First-principles data

Task: estimate the r2SCAN result for Pd4SrBa5 in C2/m (remark: metallic, and in good metals electrons carry most of the heat).
Answer: bulk-to-shear modulus ratio 2.00, vl 2.51 km/s, S-wave velocity VS 1.37 km/s, average sound velocity 1.53 km/s, Debye temperature TD 134 K and minimum lattice thermal conductivity 0.25 W/(m K)

Task: estimate the r2SCAN+rVV10 result for NdTlP2S7 in P21/c.
Answer: bulk-to-shear modulus ratio 2.11, vl 3.50 km/s, S-wave velocity VS 1.88 km/s, average sound velocity 2.10 km/s, Debye temperature TD 216 K and minimum lattice thermal conductivity 0.48 W/(m K)